Computed values

bare W(110) versus amorphous Si3N4 with 4.3 NH2 and 4.3 NH per nm², initial uptake of tetrakis(tert-butoxo)hafnium after the inhibitor acetylacetone (enol) (100 Pa; a layer with a one-molecule gap in each cell wherever it stays), precursor partial pressure 10 Pa by transition-state theory on optB88-vdW//r²SCAN+rVV10 (no better than guessing on published processes) (remark: r2SCAN+rVV10 missed its lab check on sticking probabilities; first steps on ideal surfaces, not a film's selectivity; one patch of a glass that a learned potential made; the limits are for a further step that takes 1 s or no time; the slab has a lower form; this approach missed its lab check on selectivity; uptake on W(110) is rough) => lower limit of log10 of the uptake rate on W(110) over that on Si3N4 (150 °C) -2.4, upper limit of log10 of the uptake rate on W(110) over that on Si3N4 (150 °C) 34.7